Simulation summary

Task: estimate the transition-state theory on rev-vdW-DF2//r²SCAN+rVV10 result for the reaction O-H* + SiH4 → O-SiH3* + H2 on amorphous SiO2 with 4.1×10¹⁴ OH/cm² (1.45 nm² slab cell, gas phase at 10 Pa) (remark: this method missed its lab check on sticking probabilities; one patch of a glass that a learned potential made; the slab has a lower form).
Answer: log10 of the site-normalized net reaction rate in s⁻¹ at 150 °C, with competing channels neglected -12.0, log10 of the site-normalized net reaction rate in s⁻¹ at 250 °C, with competing channels neglected -9.5, log10 of the site-normalized net reaction rate in s⁻¹ at 350 °C, with competing channels neglected -7.8 and log10 of the site-normalized net reaction rate in s⁻¹ at 450 °C, with competing channels neglected -6.6

Task: estimate the r²SCAN with half a core hole result for an O atom (neighbours Zn at 1.87 Å (which has 4 O), Zn at 1.98 Å (5 O), In at 2.08 Å (6 O), In at 2.22 Å (6 O)) in amorphous InGaZnO4 (cooled at 270 K/ps) (defect-free, quenched sample 3, 1 eV broadening, energy scale calibrated to ZnO's measured peak) (remark: not checked against measurements; a learned potential made the glass).
Answer: maximum cross-section σ_max of the 1st of 2 O K-edge absorption peaks 1.27 Mb and O K-edge absorption cross section at the 2nd of 2 peaks 0.95 Mb